DFT results

Crystal	Space group	Method	Result
L10 PdPt	-	EAM (force field)	average volume per atom 14.7 Å³/atom
Br2KTl	P-3m1, #164	PET-MAD-S 1.6 (machine-learned potential)	isotropic shear modulus μ (Hill approximation) 7.12 GPa; isotropic Young's modulus in the Voigt–Reuss–Hill (VRH) scheme 18.66 GPa; C11 21.60 GPa; C12 12.63 GPa; C13 12.69 GPa; C33 29.49 GPa